Computed values

compound, case, functional, remark, "activation energy of the reaction from the adsorbed state, from the local Arrhenius slope at 400 °C [eV]", "log10 of the first-order rate constant for reaction of the adsorbed species, in s⁻¹, at 400 °C"
bare TiN(100), "reaction MoO2Br2 → MoO2Br* + Br* at a full inhibitor layer of acetylacetone (enol) (bound by Hacac → C5H7O2* + ½ H2; 3.4 per nm²), less one molecule per cell,, 1.78 nm² cell, gas at 10 Pa", transition-state theory on rev-vdW-DF2//r2SCAN+rVV10, "not checked against measurements; from a constrained structure, not a true saddle; the adsorbed precursor is ionized, so this holds only at about one per cell; the top may be a constrained point on the way into the layer; with estimated vibrations", 0.28, 10.5